At the DFT (r2SCAN) level, a-Ti37Al27C36 (no spin polarization, coordination shell cut off at Σr_cov + 0.45 Å) (remark: a learned potential made the glass) shows a mean Al-Al distance of 2.71 Å, a mean Al-C distance of 2.06 Å, a mean C-C distance of 1.45 Å, a mean Al-Ti distance of 2.89 Å, a mean C-Ti distance of 2.21 Å and a mean Ti-Ti distance of 3.10 Å.